Crystal; System; Theory; Remark; Result
cobalt impurity at the (11-23)[1-100] symmetric tilt boundary in hexagonal close-packed ruthenium; one solute atom per 0.83 nm²; PBEsol; only its sign in r2SCAN was checked against measurements; free-surface minus interface segregation energy per solute atom (Rice-Wang, negative = embrittling), with the solute at its as-cleaved surface site -0.15 eV
NiAl (CsCl prototype), Σ5 (310)[001] symmetric tilt GB, Mo on Ni site; one solute atom per 0.78 nm²; PBEsol; not checked against measurements; free-surface minus interface segregation energy per solute atom (Rice-Wang, negative = embrittling), with the solute at its as-cleaved surface site 1.21 eV
hydrogen at the coherent interface between Ir(111) and Ru(0001); one solute atom per 0.77 nm², matched at 1:1 surface cells, rotated by 0°, Ru strained by 0.5% and 0.5%; RPBE; "the same calculation in r2SCAN missed its lab check; an idealized interface, with no sites tried inside the Ru; the conductor would break within itself first"; Rice-Wang change in work of separation per solute atom, solute on the Ru fracture surface (negative if embrittling) -1.26 eV
interstitial B at the coincidence interface of Si-terminated CoSi2(111) with Ti(0001); one solute atom per 0.86 nm², matched at 7:12 surface cells, rotated by 10.9°, Ti strained by -2.2% and -2.2%; PBEsol; "the same calculation in r2SCAN missed its lab check; an idealized interface, with no sites tried inside the Ti; the partner has distorted; the fracture surfaces are metastable; the interface was relaxed in a higher electronic state; the conductor would break within itself first"; Rice-Wang change in work of separation per solute atom, solute on the Ti fracture surface (negative if embrittling) -0.36 eV
Al replacing Ni at the (011) twin boundary in NiSi with the MnP structure; one solute atom per 0.66 nm²; r2SCAN; not checked against measurements; "free-surface minus interface segregation energy per solute atom (Rice-Wang, negative = embrittling), with the solute at its as-cleaved surface site -0.74 eV; change in ideal work of separation per area, solute remaining where cleavage leaves it -0.18 J/m2; free-surface segregation energy ΔE_seg^FS in NiSi, relative to the solute on a substitutional bulk site, with the solute where cleavage leaves it (negative = segregation favored) -1.43 eV"
tungsten at the coincidence-lattice interface of molybdenum (110) with the titanium-terminated (111) face of TiN; one solute atom per 0.98 nm², matched at 14:13 surface cells, rotated by 0.8°, TiN strained by 0.2% and -2.7%; r2SCAN; "this method missed its lab check; an idealized interface, with no sites tried inside the TiN"; "effect of solute on work of separation, per solute atom, Rice-Wang (positive = cohesion-enhancing, negative = embrittling), TiN-side fracture surface carrying the solute 2.84 eV; shift in the work of separation per unit interface area due to segregation, for cleavage leaving the solute on TiN 0.46 J/m2"
Si-doped Rh Σ5 (310)[001] symmetric tilt grain boundary (fcc); one solute atom per 0.91 nm²; PBEsol; only its sign in r2SCAN was checked against measurements; Rice-Wang embrittlement energy per solute atom, signed negative for embrittlers and positive for cohesion enhancers, solute at its lowest-energy site on either fracture surface -0.45 eV
Si at the Σ11 (113)[1-10] symmetric tilt grain boundary in fcc Ir; one solute atom per 0.86 nm²; RPBE; only its sign in r2SCAN was checked against measurements; free-surface minus interface segregation energy per solute atom (Rice-Wang, negative = embrittling), with the solute at its as-cleaved surface site -0.74 eV
O at the Σ11 (113)[1-10] symmetric tilt grain boundary in bcc Mo; one solute atom per 0.99 nm²; RPBE; only its sign in r2SCAN was checked against measurements; free-surface minus interface segregation energy per solute atom (Rice-Wang, negative = embrittling), with the solute at its as-cleaved surface site -1.63 eV
Si-site W at the Σ11 symmetric tilt grain boundary with (113) boundary plane and [1-10] tilt axis in fluorite CoSi2; one solute atom per 0.94 nm²; PBEsol; "not checked against measurements; the fracture surfaces are metastable"; Rice-Wang embrittlement energy per solute atom, signed negative for embrittlers and positive for cohesion enhancers, solute at its lowest-energy site on either fracture surface -0.40 eV
As substituting for Si at the coincidence interface of tetragonal MoSi2(110) with Si-terminated 3C-SiC(111); one solute atom per 0.71 nm², matched at 4:9 surface cells, rotated by 0.1°, SiC strained by -2% and -2.3%; RPBE; "the same calculation in r2SCAN missed its lab check; an idealized interface, with no sites tried inside the SiC; includes a transfer of charge that parted faces wouldn't have"; effect of solute on work of separation, per solute atom, Rice-Wang (positive = cohesion-enhancing, negative = embrittling), SiC-side fracture surface carrying the solute -1.72 eV
sulfur on Al sites in the IrAl(110) / Ta-terminated WC-type TaN(0001) coincidence interface; one solute atom per 1.14 nm², matched at 9:16 surface cells, rotated by 5.9°, TaN strained by -0.4% and -4.2%; PBEsol; "the same calculation in r2SCAN missed its lab check; an idealized interface, with no sites tried inside the TaN; the conductor would break within itself first"; effect of solute on work of separation, per solute atom, Rice-Wang (positive = cohesion-enhancing, negative = embrittling), TaN-side fracture surface carrying the solute -2.29 eV
RhAl (CsCl prototype), Σ5 (310)[001] symmetric tilt GB, S on Al site; one solute atom per 0.84 nm²; RPBE; not checked against measurements; Rice-Wang embrittlement energy per solute atom, signed negative for embrittlers and positive for cohesion enhancers, solute at its lowest-energy site on either fracture surface -1.96 eV
Ag at the Cu(111)/Al-terminated wurtzite AlN(0001) coincidence interface; one solute atom per 0.72 nm², matched at 13:9 surface cells, rotated by 13.9°, AlN strained by -2.2% and -2.2%; RPBE; "the same calculation in r2SCAN missed its lab check; an idealized interface, with no sites tried inside the AlN; the conductor would break within itself first"; Rice-Wang change in work of separation per solute atom, solute on the Cu fracture surface (negative if embrittling) -0.23 eV
B substituting for Si at the coincidence interface of C54 TiSi2(001) with Si-terminated 3C-SiC(111); one solute atom per 0.59 nm², matched at 3:7 surface cells, rotated by 10.7°, SiC strained by 1.6% and 1%, with a the shortest axis and c the longest; r2SCAN; "this method missed its lab check; an idealized interface, with no sites tried inside the SiC; includes a transfer of charge that parted faces wouldn't have"; "effect of solute on work of separation, per solute atom, Rice-Wang (positive = cohesion-enhancing, negative = embrittling), SiC-side fracture surface carrying the solute -0.46 eV; shift in the work of separation per unit interface area due to segregation, for cleavage leaving the solute on SiC -0.12 J/m2"
F occupying an interstitial site at the coincidence boundary between Al3Sc(111) and Ti-terminated TiN(111); one solute atom per 0.87 nm², matched at 1:4 surface cells, rotated by 0°, TiN strained by -3.4% and -3.4%; r2SCAN; "this method missed its lab check; an idealized interface, with no sites tried inside the TiN; the conductor would break within itself first"; "effect of solute on work of separation, per solute atom, Rice-Wang (positive = cohesion-enhancing, negative = embrittling), TiN-side fracture surface carrying the solute -2.65 eV; shift in the work of separation per unit interface area due to segregation, for cleavage leaving the solute on TiN -0.49 J/m2"
Co at the Σ13 (510)[001] symmetric tilt grain boundary in fcc Cu; one solute atom per 0.98 nm²; RPBE; only its sign in r2SCAN was checked against measurements; Rice-Wang embrittlement energy per solute atom, signed negative for embrittlers and positive for cohesion enhancers, solute at its lowest-energy site on either fracture surface -0.12 eV
interstitial N at the coincidence interface of tetragonal MoSi2(110) with N-terminated wurtzite AlN(000-1); one solute atom per 0.71 nm², matched at 4:9 surface cells, rotated by 0.1°, AlN strained by -2.8% and -3.1%; r2SCAN; "this method missed its lab check; an idealized interface, with no sites tried inside the AlN; the conductor would break within itself first; the fracture surfaces are metastable"; "effect of solute on work of separation, per solute atom, Rice-Wang (positive = cohesion-enhancing, negative = embrittling), MoSi2-side fracture surface carrying the solute 0.02 eV; shift in the work of separation per unit interface area due to segregation, for cleavage leaving the solute on MoSi2 0.00 J/m2"
Si substituting for Al at the coincidence interface of NiAl(110) with Ru(0001); one solute atom per 0.93 nm², matched at 8:15 surface cells, rotated by 30°, Ru strained by -0.2% and -2.2%; RPBE; "the same calculation in r2SCAN missed its lab check; an idealized interface, with no sites tried inside the Ru; the conductor would break within itself first"; Rice-Wang change in work of separation per solute atom, solute on the Ru fracture surface (negative if embrittling) 1.17 eV
interstitial C at the coincidence interface of RuAl(110) with Si-terminated 3C-SiC(111); one solute atom per 1.64 nm², matched at 13:20 surface cells, rotated by 16.1°, SiC strained by 0.8% and -1.3%; RPBE; "the same calculation in r2SCAN missed its lab check; an idealized interface, with no sites tried inside the SiC; includes a transfer of charge that parted faces wouldn't have"; effect of solute on work of separation, per solute atom, Rice-Wang (positive = cohesion-enhancing, negative = embrittling), SiC-side fracture surface carrying the solute -0.76 eV
interfacial Cu in the Al(111)/Ti-TiN(111) coincidence interface (Ti-terminated TiN); one solute atom per 0.90 nm², matched at 13:12 surface cells, rotated by 16.1°, TiN strained by -1.7% and -1.7%; RPBE; "the same calculation in r2SCAN missed its lab check; an idealized interface, with no sites tried inside the TiN; the fracture surfaces are metastable; a lower, rearranged form isn't counted; the conductor would break within itself first"; Rice-Wang change in work of separation per solute atom, solute on the Al fracture surface (negative if embrittling) 0.08 eV
Co segregant at the O-terminated Cu(111)/SiO2(0001) coincidence interface (SiO2 as α-quartz); one solute atom per 0.66 nm², matched at 4:1 surface cells, rotated by 0°, SiO2 strained by 2.8% and 2.8%; RPBE; "the same calculation in r2SCAN missed its lab check; an idealized interface, with no sites tried inside the SiO2; the conductor would break within itself first; the bare oxygen-rich face may have a lower form"; Rice-Wang change in work of separation per solute atom, solute on the Cu fracture surface (negative if embrittling) -0.04 eV
interstitial F at the coincidence interface of Al3Sc(111) with O-terminated α-quartz SiO2(0001); one solute atom per 0.87 nm², matched at 3:4 surface cells, rotated by 30°, SiO2 strained by 1.7% and 1.7%; PBEsol; "the same calculation in r2SCAN missed its lab check; an idealized interface, with no sites tried inside the SiO2; the partner has distorted; a lower structure may exist; the conductor would break within itself first; the fracture surfaces are metastable; the bare oxygen-rich face may have a lower form"; effect of solute on work of separation, per solute atom, Rice-Wang (positive = cohesion-enhancing, negative = embrittling), Al3Sc-side fracture surface carrying the solute 0.13 eV
interstitial N segregated to the (103)[010] STGB of C11b-structured MoSi2; one solute atom per 0.99 nm²; RPBE; not checked against measurements; Rice-Wang embrittlement energy per solute atom, signed negative for embrittlers and positive for cohesion enhancers, solute at its lowest-energy site on either fracture surface -2.78 eV
S impurity at the coincidence-matched Ir(111)/bilayer-graphene heterointerface; one solute atom per 0.83 nm², matched at 13:16 surface cells, rotated by 13.9°, graphene strained by -0.5% and -0.5%; RPBE+D4; "the same calculation in r2SCAN missed its lab check; an idealized interface, with no sites tried inside the graphene"; Rice-Wang cohesion enhancement per segregant atom on the graphene fracture face (negative values indicate embrittlement) 3.65 eV
H at the Mo(110)/α-Al2O3(0001) coincidence interface with Al-terminated α-Al2O3; one solute atom per 0.77 nm², matched at 11:4 surface cells, rotated by 7.1°, Al2O3 strained by 2.4% and -3.9%; r2SCAN; "this method missed its lab check; an idealized interface, with no sites tried inside the Al2O3; the cell's two interfaces act on each other across the thin layer"; "Rice-Wang change in work of separation per solute atom, solute on the Mo fracture surface (negative if embrittling) -0.22 eV; change in ideal work of separation per area, solute remaining on the Mo surface -0.05 J/m2"
Mn-for-Al substitution at the (211) twin boundary in θ-CuAl2; one solute atom per 0.74 nm²; RPBE; not checked against measurements; free-surface minus interface segregation energy per solute atom (Rice-Wang, negative = embrittling), with the solute at its as-cleaved surface site 0.54 eV
antimony substituted for silicon at the coincidence interface between silicon-terminated CoSi2(111) and nitrogen-terminated WC-structured TaN(0001); one solute atom per 0.86 nm², matched at 7:12 surface cells, rotated by 10.9°, TaN strained by -2.2% and -2.2%; PBEsol; "the same calculation in r2SCAN missed its lab check; an idealized interface, with no sites tried inside the TaN; a lower structure may exist; the clean interface may be only metastable; the conductor would break within itself first; the fracture surfaces are metastable"; effect of solute on work of separation, per solute atom, Rice-Wang (positive = cohesion-enhancing, negative = embrittling), CoSi2-side fracture surface carrying the solute -1.51 eV
interstitial F at the Σ3 (111)[1-10] symmetric tilt grain boundary in CsCl-type IrAl; one solute atom per 0.62 nm²; RPBE; "not checked against measurements; the fracture surfaces are metastable"; Rice-Wang embrittlement energy per solute atom, signed negative for embrittlers and positive for cohesion enhancers, solute at its lowest-energy site on either fracture surface -3.13 eV
interstitial C atom at the coincidence interface formed by the Al3Sc(111) and Ti(0001) surfaces; one solute atom per 0.87 nm², matched at 1:4 surface cells, rotated by 0°, Ti strained by -1.6% and -1.6%; PBEsol; "the same calculation in r2SCAN missed its lab check; an idealized interface, with no sites tried inside the Ti; a lower, rearranged form isn't counted; the conductor would break within itself first"; effect of solute on work of separation, per solute atom, Rice-Wang (positive = cohesion-enhancing, negative = embrittling), Al3Sc-side fracture surface carrying the solute 0.79 eV
interstitial N at the coincidence interface of B20 CoSi(001) with N-terminated TiN(111); one solute atom per 1.15 nm², matched at 6:15 surface cells, rotated by 0°, TiN strained by 1.5% and -2.4%; RPBE; "the same calculation in r2SCAN missed its lab check; an idealized interface, with no sites tried inside the TiN; the host has moments that may be an artifact; the interface was relaxed in a higher electronic state"; effect of solute on work of separation, per solute atom, Rice-Wang (positive = cohesion-enhancing, negative = embrittling), CoSi-side fracture surface carrying the solute 0.03 eV
interfacial H in the Ir(111)/N-TiN(111) coincidence interface (N-terminated TiN); one solute atom per 1.02 nm², matched at 16:13 surface cells, rotated by 13.9°, TiN strained by 0.8% and 0.8%; r2SCAN; "this method missed its lab check; an idealized interface, with no sites tried inside the TiN"; "Rice-Wang change in work of separation per solute atom, solute on the Ir fracture surface (negative if embrittling) -0.70 eV; change in ideal work of separation per area, solute remaining on the Ir surface -0.11 J/m2"